Computed values

| Formula | Space group | Theory | Volume [Å³/atom] |
|---|---|---|---|
| Ag2ScTe3 | P2_1/m | r²SCAN+rVV10 | 28 |
| Y2PdAl | P4/mmm | r2SCAN meta-GGA | 23 |
| V4Rh4Pt5 | I4/m | r2SCAN meta-GGA | 14 |
| Ba6GeO2 | C2/m | r²SCAN+rVV10 | 38 |